Computed values

orthorhombic strontium stannate (SrSnO3) (space group Imma, #74) by LDA -> total-energy difference E − E_I4/mcm -4.46 meV atom⁻¹
cubic perovskite strontium hafnate by MACE-MPA-0 (machine-learned potential) -> total-energy difference E − E_I4/mcm 28.39 meV atom⁻¹
cubic lanthanum aluminate by SevenNet-l3i5 (machine-learned potential) -> total-energy difference E − E_I4/mcm 5.84 meV atom⁻¹
YAlO3 (space group R-3c) by PBE -> total-energy difference E − E_I4/mcm -21.70 meV atom⁻¹